First-principles data

formula  symmetry  functional  heat of formation [eV per atom]  observed
hexagonal KBaSb  P6₃/mmc, no. 194  r²SCAN+rVV10  -1.03  -
tetragonal ZrSiSe  P4/nmm, no. 129  rev-vdW-DF2  -1.14  -
orthorhombic Ge₃Te₂Se  Cmc2₁, no. 36  r²SCAN+rVV10  -0.05  -
Fe3Ge2O8  P21/c  r²SCAN+U  -1.77  -
Cd2SbAs  P21/c  r²SCAN+rVV10  -0.10  -
cubic Ba₂AuP  Fm-3m, no. 225  r²SCAN+rVV10  -1.06  -
Au2InGaTe4  I222  r2SCAN  -0.31  -
TiSn7O16  Cmmm  r2SCAN  -2.04  -
triclinic Cu₂Ti₃Nb₂O₁₂  P-1, no. 2  HSE06  -2.57  -
orthorhombic Sr₂OI₂  Ibam, no. 72  r2SCAN  -2.40  -
Rb2CuNbTe4  Fddd  r²SCAN+rVV10  -0.77  -
NiV2O6  P21/c  r²SCAN+U  -2.08  -
monoclinic TlPO₃  P2₁/c, no. 14  r2SCAN  -1.99  -
chalcopyrite CdSnP2  I-42d  r²SCAN+rVV10  -0.16  formation enthalpy = -89.8 kJ/mol
Bi2CdSnS5  P3m1  r2SCAN  -0.47  -
monoclinic Ag₂HgGeTeSe₃  Cm, no. 8  r²SCAN+rVV10  -0.18  -
orthorhombic FePt₂SbO₈  Immm, no. 71  r²SCAN+U  -1.20  -
trigonal Be₃PoTe₂  P3m1, no. 156  r²SCAN+rVV10  -0.34  -
cubic Cs₄SnTe₄  P-43n, no. 218  r²SCAN+rVV10  -1.07  -
monoclinic Tl₂TiOS₂  P2₁/c, no. 14  r²SCAN+rVV10  -1.40  -
Ta4C3S2  P3m1  r2SCAN  -0.85  -
orthorhombic Zn₂AsI  Pmmn, no. 59  r²SCAN+rVV10  -0.36  -
orthorhombic MgTa₃N₄  Pmma, no. 51  r2SCAN  -1.30  -
trigonal CoPd₂Be₁₅  P3m1, no. 156  r2SCAN  -0.27  -